{"compound": "amorphous SiO2 (4.1 F nm⁻²)", "system": "etch step (*O)SiF3 + CF3(g) → *OCF3 + SiF3(g) (CF3• breaking the last Si-O back bond, from the O side; once the site has reacted with 2 HF), initial Si site coordination: 3 F at 1.56/1.57/1.57 Å + 1 O at 1.60 Å, A_cell = 1.45 nm²", "method": "HSE06-D3(BJ)//r2SCAN+rVV10", "remark": "not checked against measurements; one patch of a glass that a learned potential made; one site of one small amorphous model; the surface is metastable, as it has a lower form", "adsorption energy of the unreacted molecule (negative = exothermic) [eV]": -0.18, "energy of reaction between the separated reactants and the separated products [eV]": 1.43}
{"compound": "(0001) face of β-Si3N4 bearing 6.0 NH2 and 6.0 NH per 100 Å²", "system": "reaction N-SiH(NH2)(NMe2)* + NH3 → N-SiH(NH2)2* + HNMe2 (co-reactant's ligand exchange; following N-H* + SiH(NMe2)3 → N-SiH(NMe2)2* + HNMe2 and then N-SiH(NMe2)2* + NH3 → N-SiH(NH2)(NMe2)* + HNMe2; the grafted Si is bonded to one NH of the surface), 1.50 nm² supercell", "method": "HSE06-D3(BJ)//r2SCAN+rVV10", "remark": "not checked against measurements", "energy of adsorption of the unreacted species (exothermic taken as negative) [eV]": -0.35, "net energy change from isolated reactants to isolated products [eV]": 0.16, "net energy change from isolated reactants to isolated products at the most favorable site examined [eV]": 0.10, "relative energy of the adsorbed product state before desorption (separated reactants = 0) [eV]": -0.23, "energy of desorption of the volatile reaction product [eV]": 0.39}